crystal, symmetry, case, functional, work function φ [eV]
intermetallic Ag3In, "Pmmn, #59", "(100) surface, 4.7-Å-thick slab", DFT (LDA), 4.54
MnGeS4, C2/m, "sheet, 1 layer", DFT (LDA), 6.42
intermetallic Sr2Au3Ag, "Cm, #8", "(010) surface, 9.4-Å-thick slab", r2SCAN+SOC, 3.37
sodium iridium oxide (Na2IrO4), "C2/m, #12", "(001) surface, 5.2-Å-thick slab", DFT (PBEsol), 4.25
Ti5NbRu6, Immm, "(001) surface, 19.5 Å film", DFT (r2SCAN), 4.50
Ru4Ir5, I4/mmm, "(110) surface, 11.4 Å film", DFT (PBEsol), 5.36
intermetallic Sc4AgCu2Ga, "R-3m, #166", "(10-10) surface, 6.7-Å-thick slab", DFT (PBEsol), 3.42
Y4SnC2Bi, "P-6m2, #187", "(11-20) surface, 9.0-Å-thick slab", hybrid DFT (HSE06), 2.60